Calculations on the band of the Si-O stretch of OH bonded to Si (mixed with the motion of the slab's own bonds; the lower in wavenumber of 2 such; one mode per cell) at the reacting site before the step O-H* + O-SiMe2(NMe2)* → (O)2SiMe2* + HNMe2 (earlier: SiMe2(NMe2)2 binds at O-H and loses NMe2 as HNMe2) on a-SiO2 terminated by OH at an areal density of 4.1 nm⁻² (slab model with a cell area of 1.5 nm²) with r2SCAN+rVV10 (remark: not checked against measurements; one small patch, and a learned potential made the glass) yield an infrared intensity I_⊥ (per cell, field perpendicular to the surface plane) of 8.2 km/mol.
With rev-vdW-DF2, we obtain for the band of the umbrella of CH3 bonded to O (mixed with the antisymmetric deformation of CH3 bonded to O; 3 modes per cell) at the reacting site after the step Si-H* + Si(nPr)(OMe)3 → Si-Si(nPr)(OMe)2* + MeOH on H-passivated Si(100)-2×1 surface made up of H–Si–Si–H dimers (slab model with a cell area of 1.2 nm²) (remark: not checked against measurements; the product may have lower forms) an infrared intensity I_⊥ (per cell, field perpendicular to the surface plane) of 1.2 km/mol.